DFT results

PBEsol on r²SCAN geometries gives interstitial Y in amorphous Zr2Al2O7 (charge +3, Fermi level at mid-gap, mean over cells' lowest sites) (remark: not checked against measurements; a learned potential made the glass) a dissolution energy relative to bulk Y of -4.45 eV and a solution energy relative to a free Y atom of -9.07 eV.

DFT-PBEsol gives the band of the bend of OH bonded to two Al (the 2nd highest in wavenumber of 4 such; one mode per cell) at the reacting site after the step O-SiMe3* + ZnEt2 → O-ZnEt* + SiMe3Et (earlier: SiMe3(NMe2) binds at O-H and loses NMe2 as HNMe2) on (0001)-oriented α-Al2O3 with a hydroxylated surface (15.3 bridging OH sites/nm²) (1.4 nm² cell) (remark: not checked against measurements; another conformer than in r2SCAN+rVV10; the product may have lower forms) an infrared intensity per cell for polarization perpendicular to the surface of 26 km/mol.

rev-vdW-DF2 predicts that the reaction Zr(CH3)2Cp2* + H* → Zr(CH3)2(Cp)* + CpH* on Si-terminated ZrSi2(021) (axes c < a < b) (remark: the saddle is only one stage's, and another may be higher; a much lower path may exist; DFT didn't follow the whole path) has a Zr-C bond length in the transition state (breaking bond) of 2.49 Å, a d(C–H) at the transition state for the incipient bond of 1.64 Å, a magnitude of the TS imaginary frequency with the slab atoms held fixed of 579 cm⁻¹, a net QTAIM charge on the adsorbate in the transition state of -1.39 e and a zero-point energy contribution to the forward activation barrier of -0.18 eV.

DFT (r2SCAN) predicts that a Zn atom (bonded to 4 O; 3.74 Å from the defect) at an O vacancy with one H 4.2 Å away (charge -1; as H on metal; the missing O was bonded to 4 Zn; the metals nearest to the vacant site are Zn at 1.5 Å, Zn at 1.7 Å, In at 2.1 Å, Zn at 2.7 Å and Zn at 3.3 Å) in amorphous In-Ga-Zn oxide (In:Ga:Zn = 1:1:4) (remark: such values missed their lab check; a learned potential made the glass; it may ionize in a larger cell; metals trap two of the electrons, and in HSE06 such forms are almost never as stable as charge +1) has a ⁶⁷Zn NQCC (C_Q) of -14.7 MHz and an asymmetry parameter η of the electric field gradient tensor of 0.70.

DFT (r2SCAN) gives interstitial Ge in amorphous Ni50Ta50 (relaxed from the largest voids, mean over sites) (remark: a learned potential made the glass) a Bader partial charge of germanium at the transition state of the lowest-activation-energy hop of -0.68 e, a volume enclosed by the zero-flux surfaces around Ge at the lowest-barrier hop's saddle point of 16.0 Å^3, an on-site magnetic moment of germanium at the saddle point of the lowest-activation-energy hop of 0 μ_B and a distance between Ge and the closest neighboring atom at the saddle point of the lowest-barrier jump of 2.31 Å.

DFT (LDA) predicts that perovskite BaZrO3 with 1 Y for Zr and 1 Nb for Zr in 8 formula units (lowest arrangement found, stress-free, space group P4/m, pseudocubic axes a ≤ b ≤ c) (remark: the same calculation in r2SCAN+rVV10 missed its lab check) has an a-axis soft-mode frequency of 85 cm⁻¹, a soft-mode frequency (E ∥ b) of 85 cm⁻¹, a frequency of the c-polarised soft phonon of 128 cm⁻¹, a soft-mode fraction of the ionic dielectric tensor component ε_ion,aa of 0.40, a soft-mode fraction of the ionic dielectric tensor component ε_ion,bb of 0.40 and a ratio of the soft-mode dielectric strength to the ionic permittivity along c of 0.41.

DFT (r2SCAN) predicts that the Be–vacancy complex (BeAl–VAl) in 2H-AlN (in its lowest form at each charge) (remark: the spin is unsure; its two charges lie on unlike sites or axes; not checked against measurements) has a trap level Et − Ev (0/-1) of 0.87 eV, a ∂(ε(0/-1) − E_VBM)/∂P of -12 meV/GPa and a pressure coefficient of the depth of the (0/-1) charge transition level below the conduction band edge of 54 meV/GPa.

harmonic transition-state theory on r²SCAN+rVV10//rev-vdW-DF2 gives the reaction Mo(PhMe)2* + O* → Mo(cyclo[C(CH2)CHCHCHCHCH])(PhMe)* + OH* on Mo(110) precovered with 9.1 O per nm² (1.75 nm² cell) (remark: the same calculation in rev-vdW-DF2 missed its lab check on clean surfaces' barriers; includes a transfer of charge that depends on the cell, and is probably overstated; the barrier may be too high, as the path starts above the reactants' lowest state; may be too fast, as any rise to the separated fragments isn't counted) a log10 of the forward rate constant in site⁻¹ s⁻¹ at 200 °C and unit coverages of -5.2, a log10 of the forward rate constant in site⁻¹ s⁻¹ at 300 °C and unit coverages of -2.2 and a log10 of the forward rate constant in site⁻¹ s⁻¹ at 400 °C and unit coverages of -0.1.

LAK on r²SCAN geometries gives an In atom (bonded to 5 O; 3.45 Å from the defect) at an O vacancy with one H 2.1 Å away (charge -1; as H on metal; the missing O was bonded to 1 Ga and 2 Zn; the metals nearest to the vacant site are Zn at 1.4 Å, Ga at 1.6 Å, Zn at 2.8 Å, Zn at 3.4 Å and Zn at 3.6 Å) in amorphous InGaZnO4 (remark: such values missed their lab check, which had only other elements; a learned potential made the glass; metals trap two of the electrons, and in HSE06 such forms are almost never as stable as charge +1) a ¹¹⁵In quadrupolar coupling constant C_Q of -200 MHz.

harmonic transition-state theory on rev-vdW-DF2 predicts that the cleavage of AlI3* into AlI2* and I* on the (110) face of Al/Ni-terminated NiAl predosed with 1.2 iPr-amd per square nanometre (1.64 nm² cell, iPr-amd: N,N'-diisopropylacetamidinate) (remark: this method missed its lab check on clean surfaces' barriers; a bond is so stretched that an adsorbate may be little more than its pieces; an adsorbed state may be short-lived; it may split as it lands; no saddle was found on the path; may be too fast, as any rise to the separated fragments isn't counted) has a lg(k_fwd/s⁻¹) at 200 °C of 13.0, a lg(k_fwd/s⁻¹) at 300 °C of 13.1 and a lg(k_fwd/s⁻¹) at 400 °C of 13.1.

RPBE//rev-vdW-DF2 gives the reaction SiH2I2* → SiHI2* + H* on Co/Si-terminated CoSi(100) precovered with 1.3 iPr-amd per nm² (1.56 nm² cell, iPr-amd: N,N'-diisopropylacetamidinate) a forward activation barrier from the adsorbed reactant of 0.24 eV and a transition-state energy relative to the gas-phase reactant of 0.03 eV.

r²SCAN+rVV10 gives substitutional Sb on a Si site at the C54 TiSi2(001)/bilayer graphene coincidence interface (substituting for Si 2.0 Å from the interface plane, one solute atom per 0.59 nm², matched at 1:4 surface cells, rotated by 0.1°, graphene strained by -2.8% and -3.4%, with a the shortest axis and c the longest) (remark: not checked against measurements; an idealized interface, with no sites tried inside the graphene) a ΔE_seg from a substitutional site in bulk TiSi2 (negative = attractive) of -0.84 eV.

r²SCAN+rVV10 predicts that one N atom on freestanding graphene with an SW defect (where it lands) has a max. harmonic vib. freq. of the guest (frozen host) of 953 cm⁻¹, a 2nd highest harmonic wavenumber of the guest with the sheet frozen of 761 cm⁻¹ and a 3rd highest guest harmonic frequency in the rigid-membrane approximation of 405 cm⁻¹.

DFT (r2SCAN) predicts that the recoil ejection of Si from the surface of SiO2(101) (α-cristobalite) with a surface Cl density of 4.9 nm⁻² (kick along the outward normal to the Si atom, which has 4 Si-O bonds to the surface and lies 3.37 Å below the highest atom, 1.63 nm² cell at 0 K) (remark: not checked against measurements) has an unrelaxed binding energy of Si (cost of removal as a neutral atom, all atoms fixed) of 21.48 eV.

r²SCAN-D4//ωB97X-D3(BJ) predicts that the gas-phase dissociative ionization e⁻ + PMe2(NiPr2) → PMe2 + NiPr2⁺ (rearranged) + 2 e⁻ (remark: not checked against measurements) has a 0 K thermochemical threshold energy of 7.30 eV.

HSE06-D3(BJ)//r²SCAN+rVV10 gives the reaction Al(OiPr)2* + F* → Al vacancy + AlF(OiPr)2(g) at a top Al atom (originally bonded to 5 F) on five-coordinate site of α-AlF3(01-12) (1.92 nm² cell) (remark: not checked against measurements; a state may be metastable) a desorption energy (E_des) of the etch product of 5.17 eV.

DFT (r2SCAN) predicts that an O atom (bonded to 2 In and 1 Ga; 3.82 Å from the defect) at an O vacancy holding two H (charge 0; as two H on metals; the missing O was bonded to 2 Ga; nearest metals Ga at 1.7 Å, Ga at 1.9 Å, Ga at 2.6 Å, In at 3.4 Å and In at 3.5 Å) in amorphous In-Ga oxide (In:Ga = 1:2) (remark: not checked against measurements; a learned potential made the glass; includes a lasting rearrangement of the glass; with the core hole its sign may differ) has an initial-state chemical shift of the O 1s binding energy from its mean in the defect-free film of -0.25 eV and a defect-induced initial-state shift in the O 1s binding energy of the same atom of -0.08 eV.

DFT (r2SCAN) predicts that one additional Sn atom in an H-free amorphous SiOC network with 9% C (charge 0, mean over cells) (remark: the glass is a bond-switching model) has a Q_Bader(Sn) at the saddle point of the migration path of 0.63 e, a transition-state total magnetic moment for migration of 0.0 μ_B, a distance between Sn and the closest neighboring atom in the activated state of migration of 2.33 Å and a deformation energy of the glass at the diffusion transition state of 2.27 eV.

HSE06 band edges on the r²SCAN+rVV10 line-up predicts that a shorted metal/AlN/metal structure ((0001)-oriented wurtzite film, Ru(0001) electrodes) (8 cation planes thick, hcp Ru strained to fit the film, abrupt single-domain model, with 1/3 H added for each outermost cation at its top interface, polarized toward the top interface) (remark: this method missed its lab check) has a φBn at the interface where P points from the electrode into the film of 3.09 eV, an electron barrier height for polarization directed toward the interface of 3.20 eV, a depth of the valence-band maximum below the electrode Fermi level (P away from the interface) of 2.58 eV and a hole barrier Φh at the interface with positive bound polarization charge of 2.47 eV.

RPBE//rev-vdW-DF2 gives CH3OH* → CH3O* + H* on Ru(0001) with 1.3 1,5-cyclooctadiene molecules per nm² preadsorbed (1.59 nm² cell, cod: 1,5-cyclooctadiene) (remark: not checked against measurements) a ΔEr (each adsorbed species calculated separately) of -0.39 eV.

DFT-PBEsol predicts that BaZrO3 perovskite with 2 Nd on Ba sites and 1 barium vacancy per 8 f.u. (lowest arrangement found, stress-free, space group Pmm2) (remark: not checked against measurements) has a lowest Γ-point optical phonon frequency (39-atom cell, no LO-TO splitting) of 48 cm⁻¹ and an ω_max(Γ) (optical modes, 39-atom cell, no LO-TO splitting) of 783 cm⁻¹.

PBEsol ΔSCF on r²SCAN+rVV10 geometries gives a C atom (bonded to H, O and 2 C) of intact adsorbed iPrOH on monoclinic HfO2(001) after fluorination, with 7.6 F atoms/nm² in bridge sites (coverage 0.95 per nm²) (remark: its lab check passed, but had no case like this; one of several forms of this termination; the surface is metastable, as it has a lower form) a C 1s core-level binding energy (CLBE, from the surface's pre-adsorption vacuum level, aligned to one measured peak) of 292.35 eV.

ωB97M-V/SMD//B3LYP-D4 gives Si–Si bond oxidation by H2O2 in the presence of NH3 in water (SiH2F-SiH3 cluster model of Si) (3 further explicit waters, etchant at 1 mol/L, its parts already together, an alternative to the lowest path found, multistep oxidation) (remark: this method missed its lab check) a Gibbs energy of activation at 25 °C taken as the largest increase from the reactants or any preceding minimum of 33.4 kJ mol⁻¹.

ωB97M-V/SMD//B3LYP-D4 predicts that the aqueous reaction SnF3-OSi(OH)3 + F⁻ (Sn–O cleavage, Sn silicate cluster model) (3 further explicit waters, etchant at 1 mol/L, a path on which the metal first binds the new group) (remark: this method missed its lab check; includes the metal's uptake of water; the metal may hold too few waters; forms with a further bridge, which can be much lower, were left out) has a free energy of the pre-reaction complex with respect to the isolated reactants at 25 °C of -147.2 kJ mol⁻¹, a Gibbs free energy of the first transition state (Sn-F bond formation and 2 H transfers) relative to the separated reactants at 25 °C of -90.3 kJ mol⁻¹, a relative free energy ΔG of IM1 at 25 °C (bond still intact, new ligand other than water at the metal centre, separated reactants taken as zero) of -168.0 kJ mol⁻¹, a relative Gibbs energy of TS2 (hydrogen transfer, 25 °C, separated reactants as zero) of -133.4 kJ mol⁻¹, a Gibbs energy of the 2nd intermediate with respect to the infinitely separated reactants at 25 °C (bond retained, new group other than water coordinated to the metal) of -142.6 kJ mol⁻¹ and a product-complex free energy at 25 °C, referenced to the free reactants of -151.5 kJ mol⁻¹.